Calculated properties

pristine iridium (111) substrate, surface Ir atom (bonded to 9 Ir, and to Ni of the adsorbate; level with the adsorbate-free surface's top heavy atom) beside the adsorbed product of the step Ni(CO)4 → Ni(CO)3* + CO*, surface coverage 0.98 nm⁻² / RPBE ΔSCF on r2SCAN+rVV10 geometries (remark: its lab check passed, but had no case like this; the product may have lower forms) / EB(Ir 4f7/2) (EF = 0, calibrated to one experimental line) 60.37 eV / Ir 4f7/2 binding energy shift relative to the substrate peak -0.43 eV